Simulation summary

Task: estimate the MACE-MPA-0 (machine-learned potential) result for NbHf2Ag2PO10 [#5].
Answer: maximum zone-centre phonon frequency ω_max of the modelled cell 949.3 cm^-1

Q: What does r²SCAN give for Na2YBiTe3Se [Pm]?
A: The maximum zone-centre phonon frequency ω_max of the modelled cell is 181.2 cm^-1 and the alloy formation enthalpy from the P2/m parent compounds Na2YBiSe4 and Na2YBiTe4 is 5.136 meV per atom.

Task: estimate the PET-MAD-S 1.6 (machine-learned potential) result for HgCu2CdBa [#22].
Answer: maximum zone-centre phonon frequency ω_max of the modelled cell 174.2 cm^-1

Task: estimate the rVV10 result for SbSeBr [P3m1].
Answer: maximum zone-centre phonon frequency ω_max of the modelled cell 199.1 cm^-1

Task: estimate the Stillinger-Weber (force field) result for HgCdSe2 [#8].
Answer: maximum zone-centre phonon frequency ω_max of the modelled cell 245.9 cm^-1 and alloy formation enthalpy from the P63mc parent compounds CdSe and HgSe 0.107 meV per atom

Task: estimate the GGA-PBEsol result for MnLa2O4 [#139] (P = 16 GPa).
Answer: maximum zone-centre phonon frequency ω_max of the modelled cell 681.5 cm^-1, largest atomic spin magnetic moment 2.337 Bohr magnetons and DOS near EF (about ±0.4 eV) 0.233 states/eV per atom

Task: estimate the PET-MAD-S 1.6 (machine-learned potential) result for Sc2PS [C2/m].
Answer: maximum zone-centre phonon frequency ω_max of the modelled cell 343.9 cm^-1

Q: What does HSE06+D3 give for NbTa2Se6H3 [#8]?
A: The maximum zone-centre phonon frequency ω_max of the modelled cell is 1356 cm^-1 and the alloy formation enthalpy from the R3m parent compounds TaSe2H and NbSe2H is -0.967 meV per atom.

Q: What does HSE give for Cd2MgSeTe2 [#156]?
A: The maximum zone-centre phonon frequency ω_max of the modelled cell is 253.3 cm^-1.

Q: What does MACE-MPA-0 (machine-learned potential) give for In3As2N [#36]?
A: The maximum zone-centre phonon frequency ω_max of the modelled cell is 437.4 cm^-1 and the alloy formation enthalpy from the P63mc parent compounds InN and InAs is 52.79 meV per atom.

Q: What does r²SCAN give for In2Al2NP3 [#8]?
A: The maximum zone-centre phonon frequency ω_max of the modelled cell is 493.3 cm^-1 and the alloy formation enthalpy from the Cm parent compounds In4NP3 and Al4NP3 is 52.15 meV per atom.

Q: What does r2SCAN+D4 give for CdSe [#136]?
A: The maximum zone-centre phonon frequency ω_max of the modelled cell is 195.1 cm^-1.

Q: What does r²SCAN give for PtHfLi4O6 [#5]?
A: The maximum zone-centre phonon frequency ω_max of the modelled cell is 625.3 cm^-1 and the alloy formation enthalpy from the C2/m parent compounds Li2PtO3 and Li2HfO3 is 4.412 meV per atom.

Task: estimate the GGA-PBEsol result for rhombohedral AlLaO3 [#167].
Answer: maximum zone-centre phonon frequency ω_max of the modelled cell 752.1 cm^-1

Task: estimate the HSE result for PdK2S3 [#12].
Answer: maximum zone-centre phonon frequency ω_max of the modelled cell 309.2 cm^-1

Q: What does PET-OMat-S (machine-learned potential) give for Ni5Sn [Cmmm]?
A: The maximum zone-centre phonon frequency ω_max of the modelled cell is 277.0 cm^-1.